Calculated properties

Formula  Space group  System  Method  Remark  Result
adsorbate-free TiN(100) versus a-Si₃N₄ with coverages of 4.3 NH₂ nm⁻² and 4.3 NH nm⁻²  -  initial uptake of (2,4-dimethylpentadienyl)(ethylcyclopentadienyl)ruthenium after the inhibitor butanethiol (100 Pa; a layer with a one-molecule gap in each cell wherever it stays), precursor pressure of 10 Pa  transition-state theory on r2SCAN+rVV10 (no better than guessing on published processes)  this method missed its lab check on sticking probabilities; first steps on ideal surfaces, not a film's selectivity; one patch of a glass that a learned potential made; the limits are for a further step that takes 1 s or no time; the slab has a lower form; this approach missed its lab check on selectivity; uptake on Si3N4 may be too low; uptake on TiN(100) may be too low  lower limit of the base-10 logarithm of the rate of uptake on TiN(100) relative to that on Si₃N₄ at 150 °C -67.1; lower limit of the base-10 logarithm of the rate of uptake on TiN(100) relative to that on Si₃N₄ at 250 °C -47.9; lower limit of the base-10 logarithm of the rate of uptake on TiN(100) relative to that on Si₃N₄ at 350 °C -41.2; upper bound on log10(r_TiN(100)/r_Si₃N₄) at 150 °C -50.8; upper bound on log10(r_TiN(100)/r_Si₃N₄) at 250 °C -41.0; upper bound on log10(r_TiN(100)/r_Si₃N₄) at 350 °C -35.5
H_i at the Si₃N₄/GaN interface for both polarities of GaN  -  5.4 Å into the GaN from interface 2, the N face, (000-1), of GaN against Si3N4, bonded to 1 Ga + 1 N at charge +1, bonded to 3 Ga at charge -1, Fermi level at the VBM of GaN, against H2 molecules  r²SCAN  one site in one model; not checked against measurements  E_f (q = +1) -0.06 eV; E_f (q = -1) 4.20 eV
clean (110) facet of Mo  -  reaction MoCl5 → MoCl4* + Cl* at a full inhibitor layer of butanoic acid (bound by nPrCOOH → C4H7O* + O* + ½ H2; 3.9 per nm²), lateral cell area: 1.54 nm²  rev-vdW-DF2//r2SCAN+rVV10  not checked against measurements; the inhibitors move aside, over an unknown barrier; the top may be a constrained point on the way into the layer  energy of the transition state with respect to the separated reactants -0.75 eV
S on the Ti sublattice at the (101) twin in C54 TiSi₂  -  solute density 1.24 per nm², axis labels chosen so that a < b < c  r²SCAN  -  d_min(S-Si) 2.15 Å; d_min(S-Ti) 2.61 Å; Q_Bader of solute S -1.47 e; solute-induced expansion normal to the boundary (relative to the clean boundary) 0.06 Å
4H-SiC(0001), with one H on each top Si atom  -  etch step (*C)2SiH2 + H(g) → (*C)SiH3 + *C• (H• breaking the Si-C back bond, from the Si side; once the site has reacted with 1 H2), 0.98 nm² cell  HSE06-D3(BJ)//r2SCAN+rVV10  not checked against measurements; on the hexagonally stacked one of this polytype's two terraces  adsorption energy ΔE_ads of the unreacted species (more negative = more strongly bound) -0.03 eV
the reaction cyclo[CH(SiCl2)CHCHCHCH]* → cyclo[CH(SiCl)CHCHCHCH]* + Cl* on Si-terminated NbSi2(10-12)  -  -  RPBE//rev-vdW-DF2  not checked against measurements  reaction energy for separately adsorbed reactants and products -0.43 eV
theta-TaN  P-6m2  Re on Ta's site  GGA-PBEsol  not checked against measurements  relaxation volume -2.3 Å3; slope of the defect formation energy versus biaxial strain in the (001) plane (tensile positive) 59 meV/%; formation energy change per unit tensile strain under [100] uniaxial stress 21 meV/%
bare Si(100), with buckled dimers (p(2×2))  -  one impact of a neutral 50 eV Ar atom, incident at 55° from the normal, on a line that passes 0.80 Å from Si at the top and 1.31 Å from Si 1.4 Å below the top, slab at 0 K, at the moment of the greatest force on the projectile  RPBE on r2SCAN geometries  not checked against measurements; one trajectory, not a mean  potential energy relative to the slab at rest and the projectile at infinity 13.53 eV